DFT results

Within PBE+D3(BJ), neutral v$_\text{N}$ (site 5 of 6) in GaAlN$_2$ in Cm, No. 8 (36-atom cell) is found to have a net spin magnetisation per cell of 0.963 Bohr magnetons and a maximum site-projected spin moment of 0.218 Bohr magnetons.
Within GGA-PBEsol, N substituting for C in a sheet of C (under +1.5% of biaxial strain in its plane, 3.12% N) (remark: doubtful: the moment doesn't fit the electron count, so bands are partly filled on this k-mesh) is found to have a net spin magnetisation per cell of 0.556 Bohr magnetons and a maximum site-projected spin moment of 0.062 Bohr magnetons.
Within GGA-PBEsol, neutral v$_\text{Ti}$ in half-Heusler TiPtSn (24-atom cell) is found to have a net spin magnetisation per cell of 0.000 Bohr magnetons and a maximum site-projected spin moment of 0.000 Bohr magnetons.
Zn$_\text{In}$ in InF$_3$ in R-3c, No. 167 (1 in 8) was studied in r2SCAN meta-GGA, where its net spin magnetisation per cell equals 1 Bohr magnetons and its maximum site-projected spin moment equals 0.233 Bohr magnetons.